DFT results

[HSE06] B₂NiRh₃ (C2/m), (100)-oriented surface, 10.9 Å thick: electronic DOS in a window of about ±0.2 eV centered on the Fermi energy = 0.549 states/eV per atom
[HSE06] Al₂CoHf (P4/mmm), Hf-site Zr (ZrHf), substituted fraction x = 1/8: electronic DOS in a window of about ±0.4 eV centered on the Fermi energy = 0.396 states/eV per atom, maximum atom-resolved spin moment = 1.407 μB
[r2SCAN+rVV10] TiFeCoSn (F-43m), (110) surface, 8.5 Å film (remark: doubtful): WF = 4.52 eV
[PBEsol] In₆Ni₃Pd (P3m1): softest optical mode frequency at q = 0 (negative if unstable) = 60.47 cm⁻¹
[r²SCAN] PdPt₂Ta (Pmmn): electronic DOS in a window of about ±0.2 eV centered on the Fermi energy = 0.399 states/eV per atom
[vdW-DF3-opt2] Au₃In₂Pd₂ (C2/m): electronic DOS in a window of about ±0.2 eV centered on the Fermi energy = 0.306 states/eV per atom
[r2SCAN+D3(BJ)-ATM] Ag₂CaS₄Sn (I-42m): electron effective mass = 0.26 m_0
[r²SCAN] AlS₂Sn (I4/mcm), (100)-oriented surface, 11.7 Å thick (remark: doubtful): WF = 4.34 eV
[PBEsol] GeSe₄Sr₃ (Pmn2₁), neutral Ge vacancy (VGe), 32-atom host supercell, chemical potentials taken from the elemental phases (remark: doubtful: the cell, or its vacuum, may be too small for this result): formation energy = 1.36 eV
[LAK] CoSiTi (P-62m): reflectance (589 nm) = 54.77 %, n at 589 nm = 3.910, extinction coefficient at 589 nm = 3.236, n at 193 nm = 2.140, extinction coefficient at 193 nm = 1.706
[LDA] YScAgCu (F-43m), (110) surface, 7.2 Å film (remark: doubtful: it includes the strain energy of another functional's geometry): surface energy σ = 1.48 J m-2
[HSE06] Cs2K2ZnBiSb (R3m): directionally averaged hole effective mass (harmonic mean) = 1.272 m_0, enthalpy of mixing ΔH_mix from the R-3m end members Cs₂K₂ZnSb₂ and Cs₂K₂ZnBi₂ = 0.831 meV/atom